Calculated properties

[HSEsol] Ge11C [P3m1]: calculated VBM–CBM gap = 0.00 eV
[HSE] WHfSe2Te2 [P3m1, no. 156], same cell size and shape as VWSe2Te2: calculated VBM–CBM gap = 0.00 eV
[HISS] NiYB2 [Amm2, no. 38], under 2 GPa pressure: calculated VBM–CBM gap = 0.00 eV
[HSEsol] MnAgSe2 [I-42d, no. 122] (remark: not the ground state; doubtful: it relaxed to a cell whose proportions differ from the given one's by over 8%): calculated VBM–CBM gap = 0.00 eV